{"formula": "neutral Ga atom interacting with a neutral Pb atom in vacuum", "case": "lowest-energy electronic solution found, classical scattering integral over the repulsive part of the pair potential, energy as ECM", "xc": "scalar-relativistic CCSD(T)", "remark": "not checked against measurements", "σm at 100 eV [Å²]": 4.85, "σm at 300 eV [Å²]": 3.17}
{"formula": "an isolated pair of neutral Al and P atoms", "case": "lowest electronic state found, classical scattering by the repulsive part of the potential, by centre-of-mass energy", "xc": "scalar-relativistic CCSD(T)", "remark": "not checked against measurements", "σm at 100 eV [Å²]": 2.73, "σm at 300 eV [Å²]": 1.45, "σm at 1000 eV [Å²]": 0.674, "σm at 3000 eV [Å²]": 0.267}
{"formula": "neutral Be atom interacting with a neutral Ar atom in vacuum", "case": "lowest-energy electronic solution found, classical scattering integral over the repulsive part of the pair potential, energy as ECM", "xc": "scalar-relativistic MP2", "remark": "not checked against measurements", "σm at 100 eV [Å²]": 1.97, "σm at 300 eV [Å²]": 0.896, "σm at 1000 eV [Å²]": 0.340, "σm at 3000 eV [Å²]": 0.117}
{"formula": "neutral Ne atom interacting with a neutral Cu atom in vacuum", "case": "lowest-energy electronic solution found, classical scattering integral over the repulsive part of the pair potential, energy as ECM", "xc": "scalar-relativistic r2SCAN", "remark": "not checked against measurements", "σm at 100 eV [Å²]": 2.57, "σm at 300 eV [Å²]": 1.47, "σm at 1000 eV [Å²]": 0.697, "σm at 3000 eV [Å²]": 0.323}
{"formula": "an isolated pair of neutral Sr and Hf atoms", "case": "lowest electronic state found, classical scattering by the repulsive part of the potential, by centre-of-mass energy", "xc": "scalar-relativistic r2SCAN", "remark": "not checked against measurements", "σm at 100 eV [Å²]": 5.09, "σm at 300 eV [Å²]": 3.23, "σm at 1000 eV [Å²]": 1.81, "σm at 3000 eV [Å²]": 1.01}
{"formula": "an isolated pair of neutral Cu and Sn atoms", "case": "lowest electronic state found, classical scattering by the repulsive part of the potential, by centre-of-mass energy", "xc": "scalar-relativistic Hartree-Fock", "remark": "not checked against measurements", "σm at 100 eV [Å²]": 4.38, "σm at 300 eV [Å²]": 2.83, "σm at 1000 eV [Å²]": 1.53, "σm at 3000 eV [Å²]": 0.811}
{"formula": "neutral Ar atom interacting with a neutral Tl atom in vacuum", "case": "lowest-energy electronic solution found, classical scattering integral over the repulsive part of the pair potential, energy as ECM", "xc": "scalar-relativistic ωB97M-V", "remark": "not checked against measurements", "σm at 100 eV [Å²]": 4.78, "σm at 300 eV [Å²]": 2.87, "σm at 1000 eV [Å²]": 1.54, "σm at 3000 eV [Å²]": 0.793}
{"formula": "neutral O atom interacting with a neutral Pb atom in vacuum", "case": "lowest-energy electronic solution found, classical scattering integral over the repulsive part of the pair potential, energy as ECM", "xc": "scalar-relativistic Hartree-Fock", "remark": "not checked against measurements", "σm at 100 eV [Å²]": 3.41, "σm at 300 eV [Å²]": 2.03, "σm at 1000 eV [Å²]": 1.03, "σm at 3000 eV [Å²]": 0.496}
{"formula": "neutral C atom interacting with a neutral Mo atom in vacuum", "case": "lowest-energy electronic solution found, classical scattering integral over the repulsive part of the pair potential, energy as ECM", "xc": "scalar-relativistic LDA", "remark": "not checked against measurements", "σm at 100 eV [Å²]": 2.36, "σm at 300 eV [Å²]": 1.43, "σm at 1000 eV [Å²]": 0.674, "σm at 3000 eV [Å²]": 0.296}
{"formula": "an isolated pair of neutral Hf and Au atoms", "case": "lowest electronic state found, classical scattering by the repulsive part of the potential, by centre-of-mass energy", "xc": "scalar-relativistic LDA", "remark": "not checked against measurements", "σm at 100 eV [Å²]": 5.33, "σm at 300 eV [Å²]": 3.59, "σm at 1000 eV [Å²]": 2.18, "σm at 3000 eV [Å²]": 1.29}
{"formula": "neutral B atom interacting with a neutral O atom in vacuum", "case": "lowest-energy electronic solution found, classical scattering integral over the repulsive part of the pair potential, energy as ECM", "xc": "scalar-relativistic MP2", "remark": "not checked against measurements", "σm at 100 eV [Å²]": 1.13, "σm at 300 eV [Å²]": 0.562, "σm at 1000 eV [Å²]": 0.195, "σm at 3000 eV [Å²]": 0.0629}
{"formula": "an isolated pair of neutral Al and Co atoms", "case": "lowest electronic state found, classical scattering by the repulsive part of the potential, by centre-of-mass energy", "xc": "scalar-relativistic ωB97M-V", "remark": "not checked against measurements", "σm at 100 eV [Å²]": 2.82, "σm at 300 eV [Å²]": 1.69, "σm at 1000 eV [Å²]": 0.811, "σm at 3000 eV [Å²]": 0.371}